{"compound": "orthorhombic Zr2AlSe", "space_group": "Cmcm", "method": "r2SCAN meta-GGA", "volume-normalized absorption cross section of a small nanosphere in water (400–700 nm) [μm²/μm³]": 17, "volume-normalized absorption cross section of a small nanosphere in water (700–1350 nm) [μm²/μm³]": 6.3}
{"compound": "tetragonal NbV5Mo2", "space_group": "I4/mmm", "method": "r2SCAN meta-GGA", "mean interband ε″ (800–2500 nm)": 36}
{"compound": "tetragonal Sr2MnHfO6", "space_group": "I4/m", "method": "r2SCAN+U", "magnitude of m_s(Mn) with SOC [μB]": 2.57}
{"compound": "rhombohedral K4La3NpS8", "space_group": "R-3m", "method": "r2SCAN+rVV10", "electron DOS effective mass [m_e]": 0.42, "effective density of states for electrons at room temperature [cm^-3]": 6.9e+18, "energy difference from the first conduction band to the next with the same spin [eV]": 0.06, "separation between the spin-up and spin-down conduction band minima [eV]": 0.15, "effective mass of a hole (m*_h) [m_e]": 4.0, "DOS effective mass m*_DOS (holes) [m_e]": 4.6}
{"compound": "tetragonal Y2Ir3PtAl4", "space_group": "P-4m2", "system": "193Ir Mössbauer spectrum", "method": "r2SCAN meta-GGA", "average Mössbauer isomer shift (IS) referenced to iridium metal [mm/s]": 1.24}
{"compound": "tetragonal YIrIn5", "space_group": "P4/mmm", "method": "r2SCAN meta-GGA", "wavelength of the dip in R(λ) [nm]": 480, "reflectivity at the bottom of the spectral dip [%]": 53}
{"compound": "trigonal Ti3VGa2C2", "space_group": "P3m1", "method": "r2SCAN meta-GGA", "DOS at E_F [per eV per atom]": 0.43}
{"compound": "orthorhombic Fe5Rh6Cu", "space_group": "Cmmm", "method": "r2SCAN meta-GGA", "magnetization M [μ_B/atom]": 1.90}